[r²SCAN + spin-orbit coupling] CuBaSi2P3 [P21/m, No. 11], p-type conduction (remark: The undoped crystal's own electrons and holes change the coefficient by 10 μV/K or more up to 10¹⁸ per cm³ at 900 K, and the second set's often at heavier doping and lower temperature too. Those values hang on the gap, and on giving electrons and holes the same relaxation time. r2SCAN usually makes a gap too narrow. HSE06 gives these bands a gap of 1.13 eV): Seebeck coefficient α for a doping density of 1e+18/cm³ at 600 K = 556 μV K⁻¹, Seebeck coefficient α for a doping density of 1e+19/cm³ at 600 K = 361 μV K⁻¹, Seebeck coefficient α for a doping density of 1e+20/cm³ at 600 K = 180 μV K⁻¹, Seebeck coefficient α for a doping density of 1e+21/cm³ at 600 K = 59 μV K⁻¹